DFT results

CaV2O4 in P1; r2SCAN+U; Js: 0.37 T
HfRh4 in I4/m; r²SCAN; ⟨q_Bader⟩(Hf): 1.76 e; ⟨q_Bader⟩(Rh): -0.44 e
TlV(SO4)2 in P-3; r2SCAN+U; S 3p electron count per atom (filled states): 1.2; DOS-weighted average of E − E_VBM over occupied S 3p states: -7.53 eV; O 2p electron count per atom (filled states): 4.9; DOS-weighted average of E − E_VBM over occupied O 2p states: -4.25 eV
PtAu2In2Bi2 in C2/m; r2SCAN+rVV10; In 5p electron count per atom (filled states): 1.9; band center ε_5p − EF of occupied In states: -3.66 eV; Bi 6s electron count per atom (filled states): 1.8; band center ε_6s − EF of occupied Bi states: -11.01 eV; Bi 6p electron count per atom (filled states): 3.2; band center ε_6p − EF of occupied Bi states: -3.16 eV